DFT results

crystal  symmetry  system  method  result
AuInTe$_2$  P2$_1$, No. 4  (100) facet, d$_{slab}$ = 20.5 Å  r²SCAN  ionisation energy 5.28 eV
GaAl$_5$As$_3$Sb$_3$  Pm, No. 6  -  WC  calculated largest E$_g$ near the Fermi energy 0.709 eV; calculated HOMO-LUMO energy gap ΔE$_{HL}$ 0.709 eV
Mg$_4$PdBi  C2/c, No. 15  -  r2SCAN+SOC  DOS within ~0.4 eV of E$_F$ 0.315 states/eV per atom
ScBi2S4Br  C2/m  neutral S-on-Bi antisite, 48-atom cell, from the pure elements  HSE  formation energy E$_f$ 3.08 eV